orthorhombic Y$_{2}$BC$_{3}$ (space group No. 44) / r2SCAN+SOC (remark: doubtful: it includes the strain energy of another functional's geometry) / energy of mixing from YB2 and YC2 in the P6/mmm structure: 273.2 meV/atom